NaCl-type AlN with La substituting 4.17% of the cations, stress-free, Al₄₆La₂N₄₈ SQS supercell, one configuration
functional: DFT (PBEsol)
remark: the same calculation in r2SCAN+rVV10 missed its lab check
ΔE vs. wurtzite (B4): 318.5 meV per formula unit

the reaction CH2NH2* → CH2NH* + H* on W(110)
functional: rev-vdW-DF2
remark: not checked against measurements
reaction energy at infinite separation of the adsorbed species: -0.90 eV

solid Mo (space group Im-3m), etch reaction Mo(s) + Hacac(g) → Mo(acac)(g) + 0.5 H2(g)
functional: rev-vdW-DF2//r²SCAN+rVV10
remark: only r2SCAN+rVV10 has a lab check's verdict; another spin state is close in energy
overall reaction energy per atom removed: 5.03 eV

transition state for diffusion of H into the Ru/Si-terminated CsCl-type RuSi(110) surface, 1.4 H/nm², most stable subsurface site at depth ≤ 2.15 Å ↔ most stable site at depth 2.15–4.3 Å
functional: rev-vdW-DF2
height h of H above the top atoms of the bare surface: -2.22 angstrom
H–Ru NN distance: 1.68 angstrom
H–Si NN distance: 1.77 angstrom
q_Bader(H): -0.36 e

amorphous InGaZnO4 of low density (5.53 g/cm³), O atom (bonded to 2 In and 1 Ga at 1.88 to 2.13 Å), defect-free, quenched sample 4
functional: HSE06 on r²SCAN geometries
remark: such values missed their lab check; a learned potential made the glass
NQCC C_Q for ¹⁷O: 4.91 MHz

SiHCl₃(ads) on clean Ru(0001), molecularly adsorbed at 0.99 per nm²
functional: r²SCAN+rVV10
remark: at best metastable, as a reacted form is lower in r2SCAN+rVV10
Bader charge on the adsorbate (net, positive for electron loss): -0.02 e
adsorption-induced work function change: -1.31 eV

amorphous indium gallium zinc oxide with an atomic ratio of In:Ga:Zn = 2:1:1, O atom (bonded to 3 In and 1 Ga; 3.58 Å from the defect) at interstitial H (charge -1; as a hydroxyl; nearest metals In at 2.7 Å, In at 2.8 Å, In at 2.9 Å, Ga at 2.9 Å and Ga at 2.9 Å)
functional: LAK on r²SCAN geometries
remark: such values missed their lab check; a learned potential made the glass; metals trap two of the electrons, and in HSE06 such forms are almost never as stable as charge +1; includes a lasting rearrangement of the glass
NQCC C_Q for ¹⁷O: 1.93 MHz

GaAs (space group F-43m), S on As's site at the As core of the 30° Shockley partial, Burgers vector 1/6⟨112⟩, line along ⟨110⟩, glide plane (111), core structure: glide set, with its core atoms paired along the line, one defect per 16.0 Å of line
functional: r2SCAN meta-GGA
shortest interatomic distance to S at the core in charge state -1: 2.33 angstrom
Löwdin Q(S), core site, charge state -1: -0.21 e
core-centre distance of the minimum-energy site, charge -1: 1.0 angstrom
Voronoi excess volume, before segregation, of its most favourable core site at charge -1: 5.3 %

gas-phase H⁺ formation via e⁻ + SiH₂=NH → H⁺ + SiH₂N + 2e⁻, parent molecule: silanimine
functional: B2GP-PLYP-D3(BJ)//ωB97X-D3(BJ)
remark: not checked against measurements
reaction threshold energy from thermochemistry at 0 K: 18.23 eV

lone Cu atom on free-standing graphene with a divacancy edge-decorated by one H per rim atom (4 rim atoms), adsorbed state, 74-atom supercell of the sheet
functional: r²SCAN+rVV10
electron work function at the surface on the atom's side: 4.20 eV

Al/Ni-terminated NiAl(110) with adsorbed cyclo-CH₂CH₂CH₂CH₂CH
functional: r²SCAN+rVV10//rev-vdW-DF2
remark: the same calculation in rev-vdW-DF2 missed its lab check
formation energy ΔEf with respect to gaseous CH₄ and H₂: 4.59 eV

cyclo[CH(O)CHCHCHCH]* + O* → cyclo[CCH(O)CHCHCH]* + OH* on Rh(211)
functional: RPBE//rev-vdW-DF2
remark: not checked against measurements
reaction energy at infinite separation of the adsorbed species: 0.48 eV

gaseous WF4(OH), name: tetrafluoro(hydroxo)tungsten
functional: binary-encounter-Bethe (BEB) theory on Hartree-Fock orbitals with an ωB97M-V threshold
remark: not checked against measurements; Hartree-Fock's electronic state may differ from DFT's
k_ion (Maxwellian electrons, kBT = 2 eV): 5.9e-17 m³/s
k_ion (Maxwellian electrons, kBT = 3 eV): 5.1e-16 m³/s
k_ion (Maxwellian electrons, kBT = 5 eV): 4.5e-15 m³/s
k_ion (Maxwellian electrons, kBT = 10 eV): 3.4e-14 m³/s

LaF₃ (0001), ligand transfer F* + Hhfac → hfac* + HF, which hands hfac to a top La atom (originally bonded to 9 F), A = 1.33 nm² per surface cell
functional: ωB97M-V//r²SCAN+rVV10
remark: not checked against measurements
ΔE_ads before reaction (negative if bound): -1.27 eV
ΔE_rxn (separated reactants → separated products): -0.43 eV
ΔE_rxn (separated reactants → adsorbed products, before desorption): -0.43 eV

gas-phase reaction Ba(iPrCp)2 → Ba(iPrCp) + iPrCp
functional: a collision-limit estimate on r²SCAN-D4//PBE0-D3(BJ)
remark: not checked against measurements
log₁₀ of the upper-bound high-pressure-limit rate coefficient in s⁻¹ at 200 °C: -18.5
log₁₀ of the upper-bound high-pressure-limit rate coefficient in s⁻¹ at 300 °C: -11.6
log₁₀ of the upper-bound high-pressure-limit rate coefficient in s⁻¹ at 400 °C: -6.7

HfO₂ (amorphous), reaction Hf-O + CH3OH → Hf-OCH3 + H-O of one molecule with one Hf-O bond, arithmetic mean across 2 typical bonds
functional: r²SCAN on r²SCAN+rVV10 geometries
remark: barely checked against measurements; a learned potential made the glass; probably about 0.2 eV too low, to judge by coupled cluster on molecules; the search is unsure in glasses with a metal; many such bonds gave no path; the molecule may have easier ways to react; at some sites the attacked bond doesn't fully break; at some sites a higher saddle may lie on the way
ΔE‡ (relative to the separated gas molecule and glass): 4.37 eV

(001)-cut slab of θ-Al₂O₃ (C2/m) with 6 cationic layers and vacuum on both sides, indexed on a 11.8 × 2.9 × 5.6 Å cell, 2×1 cell, with 1 × (3 O replaced by 2 N) on each face per 34 Å² cell
functional: r²SCAN+rVV10
remark: not checked against measurements
specific surface energy (mean of both faces, relative to the crystal and free NH3 and H2O at 0 K): 4.92 J/m²
energy relative to the bulk α (corundum, R-3c) phase and free NH3 and H2O at 0 K: 952.1 meV per cation
energy of the crystal that it was cut from relative to the bulk α (corundum, R-3c) phase: 76.9 meV per cation
reaction energy per 3 O replaced by 2 N in the bare film, consuming NH₃ and releasing H₂O (negative if favorable): 4.684 eV
abs. face-to-face vacuum-level offset: 0.00 eV
ΔIP vs. bare film (bulk VBM reference, mean of both surfaces): -0.37 eV

gas-phase abstraction Ir(acac)(CO)2 + CH3 → Ir(CH3C(O)CHC(CH2)O)(CO)2 + CH4, acac: acetylacetonate
functional: ωB97M-V//ωB97X-D3(BJ)
remark: this method missed its lab check on transition metals' reaction enthalpies
ΔrH(298 K): -43.8 kJ mol⁻¹
ΔG of reaction at 100 °C and 1 bar: -41.3 kJ mol⁻¹
ΔG of reaction at 200 °C and 1 bar: -40.8 kJ mol⁻¹
ΔG of reaction at 300 °C and 1 bar: -40.3 kJ mol⁻¹
ΔG of reaction at 400 °C and 1 bar: -39.7 kJ mol⁻¹

Al(C₂H₅)₃Br* → Al(C₂H₅)₂Br* + C₂H₅* on Al-terminated γ-TiAl(110)
functional: RPBE//rev-vdW-DF2
remark: only an estimate, as no saddle converged; further bonds break past the saddle
intrinsic activation energy of the surface step, from the adsorbed reactant: 0.41 eV

complex formed by In(CH₃)₃ and SiH₃N(CH₃)₂ in the gas phase before they exchange ligands to produce In(N(CH₃)₂)(CH₃)₂ and SiH₃CH₃, singlet state
functional: ωB97X-D3(BJ)
molar entropy at 298 K and 1 bar referenced to the isolated reactants: -191.0 J/(mol K)
total Hirshfeld charge of the reactant 1 fragment: -0.22 e

bare Co(0001), S atom (in C2H5S; bonded to C, and to 3 Co of the surface) of reacted EtSH (split into C2H5S (on Co) and H (on Co)), coverage 1.19 per nm²
functional: r²SCAN ΔSCF on r²SCAN+rVV10 geometries
remark: its lab check passed, but had no case like this; other products may be lower
BE(S 2p3/2) relative to the Fermi edge with single-line experimental calibration: 162.17 eV

fluorine adatom on the (111) face of NiSi with both nickel and silicon in the terminating layer
functional: detailed balance with unit sticking on rev-vdW-DF2
remark: this method missed its lab check on binding energies
log10 of the rate constant for desorption in s⁻¹ at 200 °C: -45.0
log10 of the rate constant for desorption in s⁻¹ at 300 °C: -34.6
log10 of the rate constant for desorption in s⁻¹ at 400 °C: -27.3

oxygen vacancy (V_O) in amorphous indium gallium oxide with In:Ga = 1:2, simulation cell of 180 atoms, sample ID 2
functional: HSE06 (relaxed in HSE06) + transition-state theory with r²SCAN prefactors
remark: a learned potential made the glass; not checked against measurements; corrected for the glass's own relaxation
log10 of the effective defect diffusivity in cm²/s at 100 °C, Fermi level at the conduction band minimum, including trapping at charge 0: -23.8
log10 of the effective defect diffusivity in cm²/s at 200 °C, Fermi level at the conduction band minimum, including trapping at charge 0: -19.1
log10 of the effective defect diffusivity in cm²/s at 300 °C, Fermi level at the conduction band minimum, including trapping at charge 0: -16.0
log10 of the effective defect diffusivity in cm²/s at 400 °C, Fermi level at the conduction band minimum, including trapping at charge 0: -13.7

pseudomorphic Cu on Os(0001)
functional: rev-vdW-DF2
remark: the same calculation in r2SCAN+rVV10 missed its lab check on wetting
energy cost per film atom of growing monolayer 1 from strain-free bulk metal (negative when wetting is favoured): -0.28 eV
energy cost per atom of growing monolayer 2 from strain-free bulk metal: 0.03 eV
energy cost per atom of growing monolayer 3 from strain-free bulk metal: 0.07 eV
excess surface energy of the monolayer-covered substrate over the bare substrate, bulk-metal reference: -0.69 J/m²
monolayer binding energy per adatom, relative to atoms in vacuum, for the first ML (> 0 if bound): 3.88 eV
energy per atom to bury the first monolayer beneath the top substrate layer: 1.12 eV

elementary step TiBr₂* + * → TiBr* + Br* on Al₃Ti(110) with Al termination
functional: optB88-vdW//rev-vdW-DF2
remark: this method puts whole depositions too far uphill; the program warned about an electronic state
reaction energy at infinite separation of the adsorbed species: 0.59 eV

a-InGaO (In:Ga = 2:1), In atom (bonded to 4 O; 3.56 Å from the defect) at an O vacancy holding one H (charge -1; as H on metal; the missing O was bonded to 3 In and 1 Ga; nearest metals In at 1.7 Å, Ga at 2.2 Å, In at 2.2 Å, Ga at 2.5 Å and Ga at 3.5 Å)
functional: LAK on r²SCAN geometries
remark: such values missed their lab check, which had only other elements; a learned potential made the glass; metals trap two of the electrons, and in HSE06 such forms are almost never as stable as charge +1
¹¹⁵In nuclear quadrupole coupling constant (C_Q): 92 MHz

F-terminated Si₀.₅Ge₀.₅(100)-(2×1) surface with one F per dimer atom, etch step F2(g) → F (on a further Ge and a further Si) + F (on the site's own Si), with the surface's Ge-Si parted (the first reaction of F2 near the Si-Ge dimer bond of (*Ge)2(*GeF)SiF), initial first coordination shell of one Ge: F at 1.74 Å and Si at 2.40, 2.41, 2.46 Å, in-plane cell area 1.22 nm²
functional: HSE06-D3(BJ)//r²SCAN+rVV10
remark: r2SCAN+rVV10 missed its lab check on barriers; another bond may react more easily; one random arrangement of the alloy; the saddle may be that of another motion
Ea from the adsorbed state: -0.02 eV
ETS − E_separated reactants: -0.02 eV
barrier height for the reverse reaction: 6.59 eV
effective activation energy Ea,eff (largest uphill climb from any state to a later one): 0.00 eV

initially bare TiN(100), after replacing 2.8 N per nm² by 3 Cl each, reaction N(surface) + 3/2 Cl2(g) → 3 Cl(surface) + 1/2 N2(g), A = 0.71 nm² per surface cell
functional: r²SCAN+rVV10
remark: not checked against measurements; a rebuilt layer, which a real surface needn't reach
average reaction energy from zero to this coverage: -5.14 eV

polar orthorhombic (Pca21) HfO₂ with Sc on 3.12% of the cation sites and Ta on 3.12% of the cation sites, stress-free, Hf₃₀ScTaO₆₄ SQS supercell, one configuration
functional: r²SCAN+rVV10
average effective coordination number of O: 3.4
mean bond distance of O to its bonded neighbours: 2.127 angstrom

methylated a-SiO₂ (SiOCH model) with 2.8 Si-CH₃ and 1.4 OH per nm², reaction O-H* + SiH2(NEt2)2 → O-SiH2(NEt2)* + HNEt2 (SiH2(NEt2)2 = bis(diethylamino)silane) at a full inhibitor layer of (dimethylamino)trimethylsilane (bound by SiMe3(NMe2) + H* → SiC3H9* + C2H7N; 0.7 per nm²), slab cell with a surface area of 1.45 nm²
functional: optB88-vdW//r²SCAN+rVV10
remark: not checked against measurements; one patch of a glass that a learned potential made; the by-product is still bonded; the slab may have a lower form
energy change on going from the separated reactants to an intermediate that retains the by-product: -1.01 eV

gas-phase ion-pair formation e⁻ + B(tBu)Cl2 → BCl2⁻ + tBu⁺ + e⁻
functional: r²SCAN-D4//ωB97X-D3(BJ)
remark: not checked against measurements
reaction threshold energy from thermochemistry at 0 K: 9.35 eV

N(CH₃)₂ transfer from adsorbed Al(N(CH₃)₂)3 to the Al/Co-terminated CoAl(110) surface to leave adsorbed Al(N(CH₃)₂)2
functional: rev-vdW-DF2
remark: the program warned about an electronic state; the barrier may be far too high, as the path may not begin at the reactant's lowest pose
aluminum-nitrogen distance in the activated complex (bond being broken): 2.27 angstrom
magnitude of the TS imaginary frequency with the slab atoms held fixed: 109 1/cm
Q_ads^TS (Bader, net): -0.04 e
ZPE(TS) − ZPE(reactant state): 0.01 eV